DFT results

With rVV10, we obtain for CH7N7O4 in Pc (-3% biaxial strain in the (001) plane) a mean electron mass of 5.12 m_e.
Calculations on CaZnSSe in R3m with PBEsol yield a mean electron mass of 0.15 m_e.
Calculations on BaZnO$_{2}$ in P3$_{1}$21 (biaxial ε$_{∥}$ = -0.8%, (10$\bar{1}$0) plane) with mBJ yield a mean electron mass of 0.46 m_e.
Calculations on PtNi$_{3}$O$_{6}$ in R3 with r2SCAN+rVV10 (remark: not the ground state; doubtful: the gap is so narrow that the bands may be inverted) yield a mean electron mass of 0.80 m_e.
With r2SCAN+rVV10, we obtain for C$_{6}$H$_{4}$ClN$_{3}$ in P$\bar{1}$ (P = 0.5 GPa) (remark: doubtful) a mean electron mass of 3.35 m_e.
Calculations on Na3Eu3Sb2Bi in P-62m with HSE06 yield a mean electron mass of 0.14 m_e.
Calculations on Ca3Sc2O6 in I4/mmm with r2SCAN yield a mean electron mass of 1.50 m_e.
Calculations on ordered BiSn$_{0.5}$Ge$_{0.5}$SbTe$_{4}$ in Pm with LDA yield a mean electron mass of 0.13 m_e.
With r2SCAN-L, we obtain for KTlZn$_{2}$As$_{2}$ in P$\bar{3}$m1 a mean electron mass of 0.07 m_e.
Calculations on KAgHgS$_{2}$ in C2/m (biaxial ε$_{∥}$ = +1.5%, (010) plane) with r2SCAN yield a mean electron mass of 0.23 m_e.
With LDA, we obtain for PdTe$_{2}$Br$_{6}$ in P$\bar{1}$ (P = 2 GPa) a mean electron mass of 0.45 m_e.
Calculations on Ga$_{5}$Sb$_{3}$Se$_{3}$ in Pmm2 with GLLB-SC (remark: doubtful) yield a mean electron mass of 0.08 m_e.
With PBEsol, we obtain for Cu4Al2InBS8 in C2 (-0.5% biaxial strain in the (001) plane) a mean electron mass of 0.21 m_e.
With LDA, we obtain for ordered Sn$_{1.5}$Ge$_{1.5}$Cl$_{8}$ in P1 (ε_[100] = +1.5%, uniaxial) a mean electron mass of 1.41 m_e.
Calculations on β-AgGaO$_{2}$ (biaxial ε$_{∥}$ = +0.5%, (100) plane) with PBEsol (remark: doubtful: the gap is so narrow that the bands may be inverted) yield a mean electron mass of 0.20 m_e.
Calculations on NiO in R$\bar{3}$m with PBEsol yield a mean electron mass of 0.90 m_e.
Calculations on AgZnNbO$_{4}$ in I$\bar{4}$ with PBEsol yield a mean electron mass of 0.61 m_e.
Calculations on AlGa3Sn4O14 in P1 with r2SCAN yield a mean electron mass of 0.30 m_e.
With r2SCAN+D3(BJ), we obtain for CO$_{2}$ in R$\bar{3}$c (P = 1 GPa) a mean electron mass of 0.71 m_e.
Calculations on SrSbS$_{4}$ in P$\bar{1}$ (biaxial ε$_{∥}$ = +1.5%, (001) plane) with r2SCAN yield a mean electron mass of 0.55 m_e.
Calculations on GeH$_{2}$Br$_{2}$ in C2/m with MS2 yield a mean electron mass of 0.43 m_e.
Calculations on Sb$_{2}$SSe$_{2}$ in R3m with r2SCAN-L yield a mean electron mass of 0.22 m_e.
With PBEsol, we obtain for Ca2LaNbO6 in C2/m a mean electron mass of 0.87 m_e.
With PBEsol, we obtain for V$_{2}$WO$_{8}$ in Cmm2 a mean electron mass of 0.74 m_e.